crystal	system	functional	remark	result
zinc-blende SiGe	He interstitial, ordered alloy, lowest-energy configuration along the migration path	r2SCAN	a rival form or path lies close; not checked against measurements	triply degenerate eigenvalue of the elastic dipole tensor (q = 0, > 0 for dilatation of the crystal) 2.3 eV
cubic boron monoarsenide	Mg interstitial, lowest-energy state along the hop path	PBEsol	not checked against measurements	one third of the trace of the isotropic elastic dipole tensor, Tr(P)/3, in the +2 charge state with the Fermi energy at the valence-band edge (positive if the defect expands the lattice) 15.6 eV